Relaxed structures from a DFT study of SiCl4 adsorbed on Ni/Si-terminated NiSi(111) precovered with 1.9 acac per nm²

They can include metastable forms and reference structures, such as a clean host or a free molecule. Learned potentials proposed many of the starting structures, and made any amorphous part.

A slab (C15Cl4H21Ni56O6Si65), relaxed in rev-vdW-DF2 with the first 68 atoms held:
167
Lattice="12.7812 0 0 -2.3901 12.0786 0 0 0 27.5" pbc="T T F"
Si 12.391 1.375 6
Si 5.402 4.395 6
Si 11.195 7.415 6
Si 4.207 10.434 6
Ni 7.761 0.351 6.214
Ni 0.773 3.371 6.214
Ni 6.566 6.391 6.214
Ni -0.422 9.41 6.214
Si 2.795 2.331 6.349
Si 8.588 5.351 6.349
Si 1.6 8.37 6.349
Si 7.393 11.39 6.349
Si 8.068 2.721 6.425
Si 1.08 5.741 6.425
Si 6.873 8.76 6.425
Si -0.115 11.78 6.425
Ni 10.09 1.681 6.56
Ni 3.102 4.701 6.56
Ni 8.895 7.721 6.56
Ni 1.907 10.74 6.56
Si 5.46 0.657 6.774
Si 11.253 3.677 6.774
Si 4.265 6.697 6.774
Si 10.058 9.716 6.774
Ni 4.741 2.824 7.511
Ni 10.534 5.844 7.511
Ni 3.546 8.863 7.511
Ni 9.339 11.883 7.511
Ni 1.213 1.257 7.78
Ni 7.007 4.277 7.78
Ni 0.018 7.296 7.78
Ni 5.811 10.316 7.78
Si 7.483 0.404 8.517
Si 0.494 3.424 8.517
Si 6.288 6.443 8.517
Si -0.701 9.463 8.517
Ni 8.646 2.4 8.731
Ni 1.658 5.42 8.731
Ni 7.451 8.439 8.731
Ni 0.463 11.459 8.731
Si 10.668 1.36 8.866
Si 3.16 1.75 8.942
Si 3.68 4.379 8.866
Si 8.953 4.77 8.942
Si 9.473 7.399 8.866
Si 1.965 7.789 8.942
Si 2.485 10.419 8.866
Si 7.758 10.809 8.942
Ni 5.182 0.71 9.077
Ni 10.975 3.73 9.077
Ni 3.987 6.749 9.077
Ni 9.78 9.769 9.077
Si 6.345 2.706 9.291
Si -0.643 5.725 9.291
Si 5.15 8.745 9.291
Si -1.838 11.765 9.291
Ni -0.167 1.853 10.028
Ni 5.627 4.873 10.028
Ni -1.362 7.892 10.028
Ni 4.432 10.912 10.028
Ni 9.087 0.286 10.296
Ni 2.099 3.305 10.296
Ni 7.892 6.325 10.296
Ni 0.903 9.345 10.296
Si 8.368 2.453 11.033
Si 1.38 5.472 11.033
Si 7.173 8.492 11.033
Si 0.185 11.512 11.033
Ni 3.747 1.422 11.216
Ni 8.324 10.507 11.246
Ni 9.519 4.471 11.276
Ni 2.549 7.494 11.257
Si 5.766 0.374 11.402
Si 11.543 3.382 11.406
Si 4.045 3.772 11.448
Si 4.557 6.416 11.404
Si 9.834 6.843 11.382
Si 10.346 9.461 11.384
Si 2.86 9.829 11.425
Si 11.048 0.767 11.474
Ni -0.932 5.736 11.531
Ni 6.072 2.71 11.553
Ni 4.875 8.761 11.566
Ni -2.096 11.801 11.57
Si 1.46 1.727 11.764
Si 7.216 4.749 11.827
Si 0.271 7.728 11.817
Si 6.048 10.785 11.832
Ni 0.717 3.89 12.514
Ni -0.523 9.928 12.573
Ni 7.652 0.921 12.682
Ni 6.43 6.976 12.692
Ni 9.97 2.354 12.832
Ni 2.941 5.306 12.815
Ni 8.766 8.4 12.805
Ni 1.738 11.36 12.782
Ni 10.328 6.414 13.537
Si 3.43 1.335 13.606
Si 9.17 4.379 13.641
Si 2.252 7.386 13.649
Ni 3.345 9.46 13.649
Si 8.066 10.45 13.632
Ni 11.669 0.417 13.684
Ni 4.604 3.417 13.654
Ni 1.102 1.721 13.948
Si -0.551 5.283 13.876
Si 10.715 8.718 13.925
Si 11.912 2.81 14.025
Si 4.822 5.755 13.957
Ni -0.072 7.556 14.022
Si -1.351 11.573 14.008
Si 3.631 11.788 13.952
Si 6.69 2.512 14.092
Ni 6.894 4.758 14.086
Si 5.43 8.548 14.117
Ni 5.714 10.787 14.074
Si 9.455 0.643 14.203
Si 2.391 3.545 14.214
Si 8.2 6.731 14.203
Si 1.112 9.647 14.203
O 6.748 1.832 15.645
C 6.24 0.486 15.739
O 5.488 7.859 15.674
O 0.485 10.187 15.678
C -0.884 10.624 15.715
C 5.036 6.493 15.756
C 10.909 9.394 15.765
O 9.307 0.765 15.898
O 8.103 6.868 15.903
O -0.402 7.564 16.073
C 4.895 11.546 16.146
C 6.119 5.509 16.16
H 9.958 9.745 16.191
H 4.286 1.175 16.328
C 7.48 5.699 16.303
H 3.038 7.073 16.344
C 6.26 11.693 16.287
H 5.732 4.585 16.603
H 9.334 4.644 16.565
C -1.298 8.285 16.56
H 4.475 10.634 16.582
H 8.072 10.591 16.585
C 5.06 0.481 16.694
C 3.848 6.416 16.699
H 1.986 0.344 16.809
H 3.459 5.388 16.762
H 2.224 11.559 16.783
C -1.044 11.535 16.922
H -2.085 11.882 17.008
C 8.365 4.77 17.075
C 7.103 10.747 17.085
H 7.901 3.785 17.217
H 6.609 9.776 17.226
Cl 0.498 4.862 17.45
H 5.387 0.826 17.691
Cl 11.263 2.231 17.734
H 4.143 6.745 17.71
H 9.905 7.709 17.837
C 10.965 8.005 17.935
H -0.756 11.017 17.853
H 8.576 5.218 18.063
H 7.313 11.203 18.069
H -1.25 7.199 18.417
H 10.985 8.916 18.553
Si -0.16 3.397 18.694
Cl 1.416 2.265 19.326
Cl 11.731 4.264 20.319

A slab (C15Cl4H21Ni56O6Si65), relaxed in rev-vdW-DF2 with the first 68 atoms held:
167
Lattice="12.7812 0 0 -2.3901 12.0786 0 0 0 27.5" pbc="T T F"
Si 12.391 1.375 6
Si 5.402 4.395 6
Si 11.195 7.415 6
Si 4.207 10.434 6
Ni 7.761 0.351 6.214
Ni 0.773 3.371 6.214
Ni 6.566 6.391 6.214
Ni -0.422 9.41 6.214
Si 2.795 2.331 6.349
Si 8.588 5.351 6.349
Si 1.6 8.37 6.349
Si 7.393 11.39 6.349
Si 8.068 2.721 6.425
Si 1.08 5.741 6.425
Si 6.873 8.76 6.425
Si -0.115 11.78 6.425
Ni 10.09 1.681 6.56
Ni 3.102 4.701 6.56
Ni 8.895 7.721 6.56
Ni 1.907 10.74 6.56
Si 5.46 0.657 6.774
Si 11.253 3.677 6.774
Si 4.265 6.697 6.774
Si 10.058 9.716 6.774
Ni 4.741 2.824 7.511
Ni 10.534 5.844 7.511
Ni 3.546 8.863 7.511
Ni 9.339 11.883 7.511
Ni 1.213 1.257 7.78
Ni 7.007 4.277 7.78
Ni 0.018 7.296 7.78
Ni 5.811 10.316 7.78
Si 7.483 0.404 8.517
Si 0.494 3.424 8.517
Si 6.288 6.443 8.517
Si -0.701 9.463 8.517
Ni 8.646 2.4 8.731
Ni 1.658 5.42 8.731
Ni 7.451 8.439 8.731
Ni 0.463 11.459 8.731
Si 10.668 1.36 8.866
Si 3.16 1.75 8.942
Si 3.68 4.379 8.866
Si 8.953 4.77 8.942
Si 9.473 7.399 8.866
Si 1.965 7.789 8.942
Si 2.485 10.419 8.866
Si 7.758 10.809 8.942
Ni 5.182 0.71 9.077
Ni 10.975 3.73 9.077
Ni 3.987 6.749 9.077
Ni 9.78 9.769 9.077
Si 6.345 2.706 9.291
Si -0.643 5.725 9.291
Si 5.15 8.745 9.291
Si -1.838 11.765 9.291
Ni -0.167 1.853 10.028
Ni 5.627 4.873 10.028
Ni -1.362 7.892 10.028
Ni 4.432 10.912 10.028
Ni 9.087 0.286 10.296
Ni 2.099 3.305 10.296
Ni 7.892 6.325 10.296
Ni 0.903 9.345 10.296
Si 8.368 2.453 11.033
Si 1.38 5.472 11.033
Si 7.173 8.492 11.033
Si 0.185 11.512 11.033
Ni 3.747 1.422 11.216
Ni 8.324 10.508 11.246
Ni 9.519 4.471 11.276
Ni 2.549 7.494 11.257
Si 5.767 0.374 11.402
Si 11.543 3.382 11.406
Si 4.045 3.772 11.448
Si 4.557 6.416 11.404
Si 9.834 6.843 11.382
Si 10.346 9.461 11.383
Si 2.86 9.829 11.425
Si 11.048 0.767 11.474
Ni -0.932 5.736 11.531
Ni 6.072 2.711 11.553
Ni 4.875 8.762 11.566
Ni -2.096 11.801 11.57
Si 1.46 1.727 11.764
Si 7.216 4.749 11.827
Si 0.271 7.728 11.817
Si 6.048 10.785 11.832
Ni 0.717 3.89 12.514
Ni -0.523 9.928 12.572
Ni 7.652 0.922 12.682
Ni 6.43 6.976 12.692
Ni 9.97 2.354 12.832
Ni 2.941 5.306 12.816
Ni 8.766 8.401 12.804
Ni 1.738 11.36 12.782
Ni 10.328 6.414 13.537
Si 3.43 1.335 13.606
Si 9.171 4.379 13.64
Si 2.253 7.386 13.649
Ni 3.345 9.46 13.65
Si 8.066 10.45 13.632
Ni 11.669 0.417 13.684
Ni 4.604 3.417 13.654
Ni 1.102 1.721 13.948
Si -0.55 5.283 13.876
Si 10.715 8.718 13.924
Si 11.912 2.81 14.025
Si 4.822 5.755 13.957
Ni -0.072 7.556 14.022
Si -1.351 11.573 14.006
Si 3.631 11.789 13.953
Si 6.689 2.513 14.091
Ni 6.894 4.758 14.086
Si 5.431 8.548 14.118
Ni 5.714 10.788 14.074
Si 9.455 0.643 14.205
Si 2.391 3.546 14.215
Si 8.2 6.731 14.203
Si 1.112 9.647 14.202
O 6.748 1.833 15.645
C 6.24 0.488 15.739
O 5.49 7.858 15.674
O 0.485 10.187 15.677
C -0.885 10.623 15.713
C 5.038 6.492 15.757
C 10.907 9.395 15.763
O 9.308 0.765 15.899
O 8.104 6.867 15.903
O -0.404 7.566 16.074
C 4.894 11.547 16.147
C 6.121 5.507 16.159
H 9.956 9.747 16.188
H 4.286 1.178 16.327
C 7.482 5.697 16.301
H 3.04 7.071 16.345
C 6.259 11.694 16.289
H 5.734 4.584 16.602
H 9.336 4.641 16.562
C -1.301 8.287 16.559
H 4.474 10.636 16.583
H 8.069 10.589 16.586
C 5.059 0.484 16.694
C 3.85 6.414 16.7
H 1.985 0.344 16.804
H 3.462 5.386 16.763
H 2.221 11.562 16.782
C -1.044 11.535 16.919
H -2.085 11.881 17.007
C 8.367 4.767 17.072
C 7.102 10.748 17.087
H 7.903 3.781 17.211
H 6.606 9.779 17.231
Cl 0.488 4.891 17.441
H 5.386 0.828 17.691
Cl 11.305 2.224 17.738
H 4.146 6.744 17.711
H 9.901 7.701 17.83
H -0.753 11.018 17.85
C 10.958 8.006 17.933
H 8.577 5.213 18.061
H 7.314 11.206 18.069
H -1.253 7.206 18.419
H 10.968 8.919 18.548
Si -0.103 3.391 18.676
Cl 1.513 2.276 19.232
Cl 11.829 4.21 20.347

A slab (C15Cl4H21Ni56O6Si65), relaxed in rev-vdW-DF2 with the first 68 atoms held:
167
Lattice="12.7812 0 0 -2.3901 12.0786 0 0 0 27.5" pbc="T T F"
Si 12.391 1.375 6
Si 5.402 4.395 6
Si 11.195 7.415 6
Si 4.207 10.434 6
Ni 7.761 0.351 6.214
Ni 0.773 3.371 6.214
Ni 6.566 6.391 6.214
Ni -0.422 9.41 6.214
Si 2.795 2.331 6.349
Si 8.588 5.351 6.349
Si 1.6 8.37 6.349
Si 7.393 11.39 6.349
Si 8.068 2.721 6.425
Si 1.08 5.741 6.425
Si 6.873 8.76 6.425
Si -0.115 11.78 6.425
Ni 10.09 1.681 6.56
Ni 3.102 4.701 6.56
Ni 8.895 7.721 6.56
Ni 1.907 10.74 6.56
Si 5.46 0.657 6.774
Si 11.253 3.677 6.774
Si 4.265 6.697 6.774
Si 10.058 9.716 6.774
Ni 4.741 2.824 7.511
Ni 10.534 5.844 7.511
Ni 3.546 8.863 7.511
Ni 9.339 11.883 7.511
Ni 1.213 1.257 7.78
Ni 7.007 4.277 7.78
Ni 0.018 7.296 7.78
Ni 5.811 10.316 7.78
Si 7.483 0.404 8.517
Si 0.494 3.424 8.517
Si 6.288 6.443 8.517
Si -0.701 9.463 8.517
Ni 8.646 2.4 8.731
Ni 1.658 5.42 8.731
Ni 7.451 8.439 8.731
Ni 0.463 11.459 8.731
Si 10.668 1.36 8.866
Si 3.16 1.75 8.942
Si 3.68 4.379 8.866
Si 8.953 4.77 8.942
Si 9.473 7.399 8.866
Si 1.965 7.789 8.942
Si 2.485 10.419 8.866
Si 7.758 10.809 8.942
Ni 5.182 0.71 9.077
Ni 10.975 3.73 9.077
Ni 3.987 6.749 9.077
Ni 9.78 9.769 9.077
Si 6.345 2.706 9.291
Si -0.643 5.725 9.291
Si 5.15 8.745 9.291
Si -1.838 11.765 9.291
Ni -0.167 1.853 10.028
Ni 5.627 4.873 10.028
Ni -1.362 7.892 10.028
Ni 4.432 10.912 10.028
Ni 9.087 0.286 10.296
Ni 2.099 3.305 10.296
Ni 7.892 6.325 10.296
Ni 0.903 9.345 10.296
Si 8.368 2.453 11.033
Si 1.38 5.472 11.033
Si 7.173 8.492 11.033
Si 0.185 11.512 11.033
Ni 3.747 1.422 11.216
Ni 8.324 10.508 11.246
Ni 9.52 4.471 11.276
Ni 2.549 7.494 11.257
Si 5.767 0.375 11.402
Si 11.543 3.382 11.406
Si 4.045 3.772 11.448
Si 4.557 6.416 11.404
Si 9.834 6.843 11.381
Si 10.345 9.461 11.383
Si 2.86 9.829 11.425
Si 11.048 0.768 11.474
Ni -0.933 5.736 11.531
Ni 6.072 2.711 11.553
Ni 4.875 8.762 11.566
Ni -2.096 11.801 11.57
Si 1.46 1.727 11.764
Si 7.216 4.749 11.827
Si 0.271 7.728 11.817
Si 6.048 10.785 11.832
Ni 0.717 3.89 12.514
Ni -0.523 9.928 12.571
Ni 7.652 0.922 12.682
Ni 6.43 6.976 12.692
Ni 9.97 2.354 12.832
Ni 2.941 5.307 12.816
Ni 8.766 8.401 12.804
Ni 1.738 11.36 12.782
Ni 10.328 6.415 13.537
Si 3.43 1.335 13.606
Si 9.171 4.379 13.64
Si 2.252 7.386 13.649
Ni 3.345 9.46 13.65
Si 8.066 10.45 13.632
Ni 11.669 0.417 13.684
Ni 4.604 3.417 13.654
Ni 1.102 1.722 13.948
Si -0.551 5.284 13.875
Si 10.714 8.718 13.923
Si 11.912 2.811 14.025
Si 4.822 5.755 13.957
Ni -0.073 7.557 14.022
Si -1.35 11.574 14.005
Si 3.631 11.789 13.953
Si 6.69 2.513 14.091
Ni 6.894 4.758 14.086
Si 5.431 8.548 14.118
Ni 5.714 10.788 14.074
Si 9.455 0.643 14.205
Si 2.391 3.546 14.215
Si 8.2 6.731 14.203
Si 1.112 9.647 14.202
O 6.748 1.834 15.645
C 6.24 0.488 15.739
O 5.49 7.858 15.674
O 0.484 10.187 15.677
C -0.885 10.624 15.713
C 5.038 6.492 15.757
C 10.906 9.397 15.762
O 9.308 0.766 15.9
O 8.105 6.867 15.903
O -0.407 7.568 16.074
C 4.894 11.548 16.147
C 6.121 5.507 16.159
H 9.955 9.75 16.186
H 4.286 1.178 16.326
C 7.482 5.697 16.301
H 3.041 7.071 16.347
C 6.259 11.695 16.29
H 5.734 4.583 16.602
H 9.338 4.643 16.562
C -1.304 8.288 16.558
H 4.474 10.637 16.584
H 8.069 10.589 16.587
C 5.059 0.484 16.694
C 3.851 6.414 16.7
H 1.986 0.345 16.804
H 3.461 5.385 16.763
H 2.221 11.562 16.782
C -1.044 11.536 16.919
H -2.085 11.882 17.006
C 8.368 4.767 17.072
C 7.101 10.749 17.089
H 7.904 3.781 17.21
H 6.605 9.78 17.232
Cl 0.48 4.906 17.427
H 5.385 0.828 17.691
Cl 11.32 2.225 17.745
H 4.147 6.742 17.712
H 9.894 7.709 17.827
H -0.754 11.019 17.85
C 10.953 8.007 17.931
H 8.577 5.212 18.061
H 7.314 11.207 18.07
H -1.263 7.204 18.417
H 10.967 8.919 18.548
Si -0.086 3.403 18.669
Cl 1.546 2.302 19.204
Cl 11.861 4.217 20.349

A slab (C15Cl4H21Ni56O6Si65), relaxed in rev-vdW-DF2 with the first 68 atoms held:
167
Lattice="12.7812 0 0 -2.3901 12.0786 0 0 0 27.5" pbc="T T F"
Si 12.391 1.375 6
Si 5.402 4.395 6
Si 11.195 7.415 6
Si 4.207 10.434 6
Ni 7.761 0.351 6.214
Ni 0.773 3.371 6.214
Ni 6.566 6.391 6.214
Ni -0.422 9.41 6.214
Si 2.795 2.331 6.349
Si 8.588 5.351 6.349
Si 1.6 8.37 6.349
Si 7.393 11.39 6.349
Si 8.068 2.721 6.425
Si 1.08 5.741 6.425
Si 6.873 8.76 6.425
Si -0.115 11.78 6.425
Ni 10.09 1.681 6.56
Ni 3.102 4.701 6.56
Ni 8.895 7.721 6.56
Ni 1.907 10.74 6.56
Si 5.46 0.657 6.774
Si 11.253 3.677 6.774
Si 4.265 6.697 6.774
Si 10.058 9.716 6.774
Ni 4.741 2.824 7.511
Ni 10.534 5.844 7.511
Ni 3.546 8.863 7.511
Ni 9.339 11.883 7.511
Ni 1.213 1.257 7.78
Ni 7.007 4.277 7.78
Ni 0.018 7.296 7.78
Ni 5.811 10.316 7.78
Si 7.483 0.404 8.517
Si 0.494 3.424 8.517
Si 6.288 6.443 8.517
Si -0.701 9.463 8.517
Ni 8.646 2.4 8.731
Ni 1.658 5.42 8.731
Ni 7.451 8.439 8.731
Ni 0.463 11.459 8.731
Si 10.668 1.36 8.866
Si 3.16 1.75 8.942
Si 3.68 4.379 8.866
Si 8.953 4.77 8.942
Si 9.473 7.399 8.866
Si 1.965 7.789 8.942
Si 2.485 10.419 8.866
Si 7.758 10.809 8.942
Ni 5.182 0.71 9.077
Ni 10.975 3.73 9.077
Ni 3.987 6.749 9.077
Ni 9.78 9.769 9.077
Si 6.345 2.706 9.291
Si -0.643 5.725 9.291
Si 5.15 8.745 9.291
Si -1.838 11.765 9.291
Ni -0.167 1.853 10.028
Ni 5.627 4.873 10.028
Ni -1.362 7.892 10.028
Ni 4.432 10.912 10.028
Ni 9.087 0.286 10.296
Ni 2.099 3.305 10.296
Ni 7.892 6.325 10.296
Ni 0.903 9.345 10.296
Si 8.368 2.453 11.033
Si 1.38 5.472 11.033
Si 7.173 8.492 11.033
Si 0.185 11.512 11.033
Ni 3.747 1.422 11.215
Ni 8.324 10.508 11.246
Ni 9.52 4.471 11.276
Ni 2.55 7.494 11.257
Si 5.767 0.375 11.402
Si 11.544 3.382 11.406
Si 4.045 3.772 11.448
Si 4.557 6.416 11.405
Si 9.834 6.844 11.381
Si 10.346 9.461 11.383
Si 2.86 9.829 11.425
Si 11.048 0.768 11.474
Ni -0.932 5.736 11.531
Ni 6.072 2.711 11.553
Ni 4.875 8.762 11.566
Ni -2.096 11.801 11.57
Si 1.46 1.727 11.764
Si 7.216 4.75 11.827
Si 0.272 7.728 11.817
Si 6.048 10.785 11.832
Ni 0.717 3.89 12.514
Ni -0.523 9.928 12.571
Ni 7.653 0.922 12.682
Ni 6.431 6.977 12.692
Ni 9.97 2.354 12.831
Ni 2.942 5.307 12.816
Ni 8.766 8.401 12.804
Ni 1.739 11.36 12.782
Ni 10.328 6.415 13.537
Si 3.431 1.336 13.606
Si 9.171 4.379 13.641
Si 2.253 7.387 13.649
Ni 3.346 9.461 13.65
Si 8.066 10.451 13.632
Ni 11.67 0.417 13.683
Ni 4.604 3.418 13.655
Ni 1.102 1.722 13.947
Si -0.55 5.284 13.875
Si 10.715 8.718 13.923
Si 11.912 2.811 14.024
Si 4.823 5.756 13.958
Ni -0.072 7.557 14.022
Si -1.35 11.574 14.005
Si 3.631 11.789 13.954
Si 6.69 2.514 14.091
Ni 6.895 4.759 14.086
Si 5.432 8.549 14.118
Ni 5.715 10.789 14.074
Si 9.456 0.645 14.205
Si 2.391 3.546 14.214
Si 8.201 6.732 14.202
Si 1.113 9.647 14.201
O 6.748 1.835 15.645
C 6.241 0.489 15.74
O 5.491 7.86 15.674
O 0.486 10.187 15.676
C -0.883 10.624 15.712
C 5.039 6.494 15.757
C 10.907 9.397 15.762
O 9.31 0.77 15.9
O 8.105 6.87 15.902
O -0.405 7.568 16.073
C 4.897 11.55 16.149
C 6.123 5.51 16.161
H 9.957 9.751 16.186
H 4.287 1.178 16.328
C 7.483 5.701 16.303
H 3.041 7.071 16.345
C 6.261 11.7 16.292
H 5.737 4.587 16.605
H 9.338 4.646 16.564
C -1.302 8.289 16.558
H 4.479 10.639 16.586
H 8.073 10.596 16.589
C 5.061 0.484 16.695
C 3.852 6.416 16.701
H 1.988 0.346 16.801
H 3.465 5.388 16.766
H 2.223 11.562 16.783
C -1.041 11.537 16.917
H -2.082 11.883 17.006
C 8.37 4.773 17.075
C 7.105 10.755 17.091
H 7.906 3.788 17.218
H 6.61 9.786 17.237
Cl 0.505 4.91 17.415
H 5.387 0.828 17.692
Cl 11.349 2.226 17.735
H 4.148 6.747 17.711
H 9.901 7.709 17.833
H -0.75 11.021 17.848
C 10.96 8.011 17.933
H 8.582 5.222 18.062
H 7.319 11.215 18.072
H -1.252 7.21 18.419
H 10.974 8.924 18.547
Si -0.051 3.401 18.654
Cl 1.584 2.298 19.177
Cl 11.906 4.206 20.344
